Computed values

Ir$_{2}$CoNiAl$_{4}$ (space group P4mm); r2SCAN meta-GGA; density 10.07 g/cm³; mean distance to the nearest neighbour 2.517 Å; lattice constant a 2.937 Å; lattice constant c 11.65 Å; mean distance from the Ir site to its 14 nearest neighbours 2.741 Å
Co$_{3}$Fe (space group Pmmn); DFT (PBEsol); density 9.120 g/cm³; mean distance to the nearest neighbour 2.443 Å; lattice constant a 4.033 Å; lattice constant b 4.905 Å; lattice constant c 4.283 Å; mean distance from the Fe site to its 12 nearest neighbours 2.468 Å